Calculated properties

With DD-PBE0, we obtain for interstitial oxygen in amorphous indium zinc oxide (In:Zn = 1:3) (at a site where it sits at charge 0 as a peroxide ion, one O bonded to Zn at 1.94, 2.08 and 2.15 Å, the other O to Zn at 1.99, 2.14 and 2.29 Å) (remark: a learned potential made the glass; not checked against measurements, and a related check on crystals missed; a single hole may be bound too weakly; one site in one model; includes a lasting rearrangement of the glass; a lower form of another sort isn't counted) a (−/0) level's depth below the conduction band minimum of 0.08 eV.
With HSE06 (partly with r2SCAN force constants) + T-matrix and Boltzmann transport, we obtain for a substitutional Mo dopant in Si (1 × 10²⁰ cm⁻³ defects in the -1 charge state, 1 unpaired electron each, excluding scattering by free carriers) (remark: the same calculation in r2SCAN missed its lab check on dopants that give free carriers; leaves out scattering by the defect's spin or reorientation; from a small supercell, whose images affect the defect strongly; the force constants are rough) a mean phonon-defect scattering rate τ⁻¹ at 1 THz from the force-constant perturbation VK alone of 0.14 ns⁻¹, a mean phonon-defect scattering rate τ⁻¹ at 1.5 THz from the force-constant perturbation VK alone of 0.68 ns⁻¹, a mean phonon-defect scattering rate τ⁻¹ at 2 THz from the force-constant perturbation VK alone of 2.2 ns⁻¹, a mean phonon-defect scattering rate τ⁻¹ at 3 THz from the force-constant perturbation VK alone of 22 ns⁻¹, a mean phonon-defect scattering rate τ⁻¹ at 4 THz from the force-constant perturbation VK alone of 160 ns⁻¹ and a mean phonon-defect scattering rate τ⁻¹ at 6 THz from the force-constant perturbation VK alone of 93 ns⁻¹.